DFT results

According to DFT-r2SCAN, Cr3W3Pt2 (R32) (remark: doubtful: it includes the strain energy of another functional's geometry) has a mixing enthalpy with respect to Pm-3n Cr3Pt and Pm-3n W3Pt of -84.06 meV per atom.

According to optB86b-vdW, CrW5Pt2 (P-4m2, tetragonal) (remark: doubtful: it includes the strain energy of another functional's geometry) has a mixing enthalpy with respect to Pm-3n Cr3Pt and Pm-3n W3Pt of 14.09 meV per atom.